{"compound": "Sr2CaSnTe2Se2", "space_group": "P2/m", "method": "WC", "volume per atom [Å3/atom]": 31.1}
{"compound": "MgLiTeI", "space_group": "P3m1, No. 156", "method": "mBEEF", "volume per atom [Å3/atom]": 30.8}
{"compound": "CoRuSc2", "space_group": "Fm-3m, No. 225", "method": "MS2", "volume per atom [Å3/atom]": 15.7}
{"compound": "TiHf3CN3", "space_group": "Immm, No. 71", "method": "PBEsol", "volume per atom [Å3/atom]": 11.1}